inverse spinel cupric ferrite (Imma, No. 74)
functional: r2SCAN+U
crystal density: 5.35 g cm⁻³
energy above the lowest-energy combination of other phases: 41 meV per atom
lab value: CuFe2O4 (phase not stated): density = 5.42 g/cm³ (X-ray density)

Cs2CuPaS4 (Fddd, No. 70)
functional: r2SCAN+rVV10
crystal density: 4.28 g cm⁻³
energy above the lowest-energy combination of other phases: 204 meV per atom
cohesive energy: 4.39 eV per atom